First-principles data

At the PET-MAD-S 1.6 (machine-learned potential) level, monoclinic MgPbZnSnTe4 [#10] shows a shear modulus (Hill average) of 22.16 GPa, a Young's modulus (Hill average) of 57.00 GPa, a Poisson's ratio (Hill average) of 0.286, a longitudinal speed of sound in a polycrystal of 3.347 km/s, a transverse speed of sound in a polycrystal of 1.833 km/s and an elastic Debye temperature of 197.7 K. According to HSE, RbCuTe [P-6m2] has a computed band gap of 1.48 eV. At the r2SCAN+D3(BJ) level, rhombohedral gallium trichloride (GaCl3) [#148] (at 3 GPa) shows a lowest optical phonon at the zone centre (negative if imaginary) of 99.49 cm⁻¹. At the GGA-PBEsol level, monoclinic GaAlS2Se [#8] shows a volume of 22.4 Å³ per atom.